First-principles data

Hf3Si2 (space group P4/mbm) was studied in DFT (r2SCAN), where its redness minus yellowness (a* − b*) equals -3.8.
PtCa2O4 (space group Pbam) was studied in hybrid DFT (HSE06), where its theoretical min. direct gap equals 3.24 eV, its theoretical band-gap energy (incl. SOC) equals 2.92 eV, its theoretical density equals 6.44 g/cm^3 and its formation energy ΔE_cp relative to the most competing phases equals 13 meV atom⁻¹.
Within DFT (r2SCAN), In3Sb5O12 (space group I-43m) is found to have a m*_DOS,e of 1.19 m₀, a density of states effective mass of holes m_dh of 10.23 m₀, a smallest splitting between the lowest and next conduction bands near the conduction band minimum of 0.79 eV, a lightest principal electron mass of 1.11 m₀, a maximum directional electron effective mass of 1.11 m₀ and an energy separation between the CBM and the opposite-spin conduction band edge of 0.00 eV.
Mg2GaPN4 (space group Pc) was studied in r²SCAN+rVV10, where its theoretical density equals 3.89 g/cm^3, its formation energy ΔE_cp relative to the most competing phases equals -3 meV atom⁻¹ and its E_coh equals 4.74 eV per atom.
Within DFT (r2SCAN), SnMg2GeP4 (space group I-4) is found to have a largest eigenvalue of κ_lat (r2SCAN, phonon BTE, T = 300 K) of 19.37 W m⁻¹ K⁻¹ and a κ_L(isotopically pure)/κ_L(natural) − 1 (r2SCAN, 300 K) of 5.7 %.
The (021) surface of Bi2O2S (space group Pnnm) was studied in r²SCAN+rVV10, where its surface energy per unit area equals 0.68 J m-2.
As2Se3 (arsenic selenide) (space group Pnma) was studied in AMSET without the carriers' screening of phonons (r²SCAN's bands fitted to HSE06's, with spin-orbit coupling), where its relative contribution of polar optical phonons to hole scattering in the pure crystal at 600 K equals 88 %, its thermoelectric power factor (PF) anisotropy ratio, best/worst axis, with hole doping optimized for the best axis (AMSET, T = 600 K) equals 41.6, its doping-optimised p-type AMSET power factor along the most favourable axis at 600 K equals 14.8 μW/(cm K²), its AMSET electrical conductivity at 600 K for a hole concentration of 10¹⁹ cm⁻³ equals 5 S/cm and its AMSET carrier mobility at a p-type doping level of 10¹⁹ cm⁻³ and T = 600 K equals 3 cm²/(V s).
Zn5TeSe4 (space group I-4) was studied in r²SCAN+rVV10, where its formation energy per atom equals -0.76 eV per atom.